Calculated properties

Formula, Space group, Theory, Largest persistent d-electron local moment in the paramagnet [Bohr magnetons], Largest instantaneous d-electron local moment [Bohr magnetons], Quasiparticle mass renormalization
Co4 Cu4 Ru1, I4/mmm, PBEsol+DMFT, 1.008, 1.664, 2.361